## Ru(0001), with a quarter layer of O in hcp hollows (2×2), recoil ejection of Ru from the surface, kick along the outward normal to the Ru atom, which has 10 Ru-Ru and 1 Ru-O bonds to the surface and lies 1.14 Å below the highest atom, 1.01 nm² cell at 0 K, one trajectory after a recoil of 9.66 eV
r2SCAN molecular dynamics results
Ru restoring force (t = 127.47 fs): 1.06 eV/Å
Ru restoring force (t = 163.47 fs): 0.48 eV/Å